Simulation summary

trigonal Sn4TiS8Se2 (P3m1, No. 156) was studied in WC (remark: doubtful: it includes the strain energy of another functional's geometry), where its formation energy from the elements equals -0.57 eV atom⁻¹.

Within PBE, TlGaTe2 (P4/mmm) (remark: doubtful: it includes the strain energy of another functional's geometry) is found to have a formation energy from the elements of -0.03 eV atom⁻¹.

kesterite Ag2ZnGeS4 (I-4) was studied in PBE+D3(BJ), where its formation energy from the elements equals -0.48 eV atom⁻¹. When Ag2ZnGeS4 (phase not stated) is measured, the formation enthalpy is -449.2 kJ/mol (298.15 K, from equilibrium with GeS, GeS2 and ZnS, extrapolated from about 500 K, EMF of galvanic cells).

NbCrN (P4/nmm) was studied in WC (remark: doubtful: it includes the strain energy of another functional's geometry), where its formation energy from the elements equals -1.04 eV atom⁻¹.

Within PET-OMat-S (machine-learned potential), CuAu-I ordered In0.5Ga0.5As (P-4m2, No. 115) is found to have a formation energy from the elements of -0.26 eV atom⁻¹.

cubic MoPbSr2O6 (Fm-3m, No. 225) was studied in SCAN (remark: doubtful: it includes the strain energy of another functional's geometry), where its formation energy from the elements equals -2.30 eV atom⁻¹.

Within LDA, trigonal Re2Mo2SSe7 (P3m1, No. 156) (remark: doubtful: it includes the strain energy of another functional's geometry) is found to have a formation energy from the elements of -0.46 eV atom⁻¹.

Within SevenNet-0 (machine-learned potential), cubic Ni2IrFe (Fm-3m, No. 225) is found to have a formation energy from the elements of 0.00 eV atom⁻¹.

Within PBE, cubic perovskite ZrCaO3 (relaxed from Cmmm) is found to have a formation energy from the elements of -3.15 eV atom⁻¹. In experiments on ZrCaO3 (Pnma), the formation enthalpy is -1766.9 kJ/mol (298 K).

Within optB88-vdW, monoclinic ordered Ta0.5Nb0.5W (C2/c, No. 15) is found to have a formation energy from the elements of -0.06 eV atom⁻¹.

tetragonal InBa2PO6 (P4/mmm, No. 123) was studied in PBE, where its formation energy from the elements equals -2.04 eV atom⁻¹.

Within r²SCAN, scheelite-type W2LaNaO8 (I-4, No. 82) is found to have a formation energy from the elements of -2.76 eV atom⁻¹.

tetragonal NiCo2IrGe4 (P4/mmm, No. 123) was studied in PBEsol, where its formation energy from the elements equals -0.09 eV atom⁻¹.

cubic perovskite MgCsF3 was studied in LDA, where its formation energy from the elements equals -3.49 eV atom⁻¹.

Within r²SCAN, B2 FeCo (Pm-3m, No. 221) (remark: doubtful: it includes the strain energy of another functional's geometry) is found to have a formation energy from the elements of -0.22 eV atom⁻¹.

Ag2NbOsO6 (R-3) was studied in PBEsol, where its formation energy from the elements equals -1.29 eV atom⁻¹.

Within rSCAN, tetragonal WVO5 (I4mm, No. 107) (remark: doubtful: it includes the strain energy of another functional's geometry) is found to have a formation energy from the elements of -2.26 eV atom⁻¹.

Within LDA, cubic perovskite AlYO3 (remark: doubtful: it includes the strain energy of another functional's geometry) is found to have a formation energy from the elements of -3.61 eV atom⁻¹. When AlYO3 (perovskite, Pnma) is measured, the formation enthalpy is -1813.4 kJ/mol (298 K).

Within PBE+D3(BJ), monoclinic ordered WS1.25Se0.75 (Pm, No. 6) (Pm ordering, 18% unlike pairs) is found to have a formation energy from the elements of -0.81 eV atom⁻¹.

monoclinic Ge3Se2O4 (C2, No. 5) was studied in MACE-MPA-0 (machine-learned potential), where its formation energy from the elements equals -1.14 eV atom⁻¹.

TaMoRu3Co3 (P4mm) was studied in r²SCAN, where its formation energy from the elements equals 0.00 eV atom⁻¹.

orthorhombic Al4WTi (F222, No. 22) was studied in PET-OMat-S (machine-learned potential), where its formation energy from the elements equals -0.14 eV atom⁻¹.

Within PET-MAD-S 1.6 (machine-learned potential), monoclinic ScLiN2Br2 (P21/c, No. 14) is found to have a formation energy from the elements of -1.15 eV atom⁻¹.

rhombohedral AlNiIrRu (R3m, No. 160) was studied in r²SCAN (remark: doubtful: it includes the strain energy of another functional's geometry), where its formation energy from the elements equals -0.13 eV atom⁻¹.